Compound, Symmetry, System, Theory, Remark, Result
Hg5Gd, "Cmmm, orthorhombic", (0 1 0) face, r²SCAN, "on (010), next to Hg", r2SCAN NH3* dissociation barrier 2.18 eV; r2SCAN NH3(g) dissociative chemisorption barrier 1.96 eV; E_TS for NH3 dissociation in r2SCAN 1.961 eV
AlPt2Ba, "Pnma, orthorhombic", -, r²SCAN, -, volume per atom 21.8 Å3/atom